K2NaH2F (Cm, monoclinic), +2.4% biaxial strain in the (001) plane, other dimensions held; PBEsol; lowest optical phonon at the zone centre (negative if imaginary) -124.8 cm⁻¹; mean electronic relative permittivity 2.617; long-wavelength refractive index (mean over directions) 1.618
Zr3Ti3CoSe2 (P-62m, hexagonal); SevenNet-0 (machine-learned potential); lowest optical phonon at the zone centre (negative if imaginary) 67.06 cm⁻¹